{"compound": "CdCs₂GeTe₄", "space_group": "C2, No. 5", "system": "(100) surface plane", "method": "r2SCAN+rVV10", "surface energy [J/m²]": 0.25}
{"compound": "HfZr2N4", "space_group": "Imma", "system": "(001) surface", "method": "r2SCAN", "surface energy [J/m²]": 1.27}
{"compound": "TaBSe₃", "space_group": "P3m1, No. 156", "system": "(0001) surface plane", "method": "r2SCAN+rVV10", "surface energy [J/m²]": 0.28}
{"compound": "Zn₃BaGeN₄", "space_group": "Cm, No. 8", "system": "(001) surface plane", "method": "r2SCAN", "remark": "may be polar", "surface energy [J/m²]": 0.99}
{"compound": "Rb4Zn9Sb14", "space_group": "P23", "system": "(111) surface, another cut", "method": "r2SCAN", "surface energy [J/m²]": 0.34}
{"compound": "Cs5TlSc2(BO3)4", "space_group": "P-1", "system": "(102) surface", "method": "r2SCAN", "surface energy [J/m²]": 0.27}
{"compound": "Zn₂SiS₂", "space_group": "Imm2, No. 44", "system": "(010) surface plane", "method": "r2SCAN", "surface energy [J/m²]": 0.44}
{"compound": "SnSc₂Ba₂S₆", "space_group": "P1̄, No. 2", "system": "(101̄) surface plane", "method": "r2SCAN", "surface energy [J/m²]": 0.37}